Computed values

Hf<sub>3</sub>C<sub>2</sub>P in P6<sub>3</sub>/mmc | r²SCAN | N(E<sub>F</sub>) with SOC 0.22 per eV per atom | E<sub>coh</sub> (SOC) 7.32 eV/atom